First-principles data

SiO2 film on the GaN(1-100) substrate, Ga atom (bonded to 1 H at 1.54 Å and 3 N at 1.97 to 2.01 Å; bonded to the added H; 0.7 Å into the GaN from the interface) at an N vacancy with added 2 H (charge 0; spin moment 1 μB; 0.3 Å into the amorphous SiO2 from the interface) in a stack
functional: PBEsol ΔSCF on HSE06 geometries
remark: atoms' shifts narrowly missed their lab check; one small model of the interface; atoms move off their sites; a lower structure may be missing
initial-state part of the Ga 2p shift (relative to the mean line inside the GaN without the defect): -0.30 eV
final-state (screening) part of the Ga 2p shift (relative to the mean line inside the GaN without the defect): 0.13 eV